Co$_2$PtPdSi$_4$ (Pm), zinc dopant on a cobalt site (next to 2 Co, 2 Pt and 6 Si), sublattice concentration 1/8 / DFT-PBEsol / cell length a: 5.305 angstrom / b lattice parameter: 3.399 angstrom / c-axis length: 5.859 angstrom / ⟨d$_{NN}$⟩ (dopant site, 10-fold coordination): 2.572 angstrom / change in cell volume per atom: 1.378 %
MgZn$_2$O$_3$ (Imm2), (010) facet, 4.8 Å thick layer / DFT-PBEsol / surface energy γ: 1.11 J m-2
TaAs (I4$_1$md) / SCAN (remark: doubtful: it includes the strain energy of another functional's geometry) / heat of formation: -0.55 eV per atom
L10 NiCu (P4/mmm) / DFT (r2SCAN) (remark: doubtful) / electronic density of states near the Fermi level (within about 0.4 eV): 1.051 states/eV per atom
In6AsP2Sb3 (P31m) / DFT (r2SCAN) / highest Γ-point phonon frequency of the simulation cell: 300.2 cm-1 / mixing energy relative to In$_2$PSb and In$_2$AsSb in the P3m1 structure: -0.887 meV atom⁻¹
c-Si, (001) facet, slab thickness 8.2 Å, H-passivated / r²SCAN+rVV10 / VBM depth below vacuum: 5.31 eV
InAlPSb (R3m), (11-20) facet, 8.5 Å thick layer / HSE06@PBE / conduction band minimum below the vacuum level: 3.68 eV
La2HfTiO7 (Imma) / MACE-MPA-0 (machine-learned potential) / heat of formation: -3.61 eV per atom
ThAg2 (P6/mmm), (11-20) surface, 7.2 Å film / DFT (r2SCAN) / average distance from each atom to its closest neighbor: 2.942 angstrom / film thickness (nucleus to nucleus): 4.964 angstrom / minimum nearest-neighbour distance: 2.804 angstrom
Pb5S4Se (I4/mmm) / DFT (LDA) / heat of formation: -0.59 eV per atom
WSeTe (P-3m1), two-dimensional structure, number of layers: 1 / PBE+D3(BJ) / cleavage energy E$_{cl}$: 0.61 J m-2
SrAg$_2$AlSb (I4mm) / DFT-PBE / electronic density of states near the Fermi level (within about 0.2 eV): 0.279 states/eV per atom
CdHgTe$_2$ (R3m), neutral mercury antisite on the tellurium site (next to 3 Cd and 1 Hg), 28-atom supercell / DFT-PBE / mean radial displacement of the defect's first coordination shell (positive outward): 0.052 angstrom / displacement d$_{max}$ of the most displaced host atom: 1.334 angstrom
Ti$_4$CN$_3$ (C2/m) / PET-OMat-S (machine-learned potential) (remark: without LO-TO splitting) / highest-frequency Γ mode without LO–TO splitting: 671 cm-1
NbReSi (P31m), arsenic dopant on a silicon site (6-fold site), sublattice concentration 1/9 / AM05 (remark: doubtful: it includes the strain energy of another functional's geometry) / substitution energy: 1.28 eV
TaNbB$_2$ (Amm2), (010) facet, 9.8 Å thick layer / DFT (LDA) / electronic density of states near the Fermi level (within about 0.2 eV): 0.508 states/eV per atom